Computed values

At the RPBE//r2SCAN+rVV10 level, a neutral Sn atom on Ga's site in GaN(11-20) clean surface (surface cell area 1.14 nm²) (remark: r2SCAN+rVV10 missed its lab check; may include the trapping of the dopant's carrier) shows a segregation energy from the fifth atomic plane to the topmost plane (negative means favourable) of -1.75 eV, a subsurface segregation energy from the fifth to the second atomic plane (negative if favourable) of -0.39 eV, a ΔE_seg from the 5th to the 3rd atomic layer (negative favours segregation) of -0.21 eV and an energy of segregation from the 5th to the 4th atomic layer (negative when favoured) of 0.05 eV.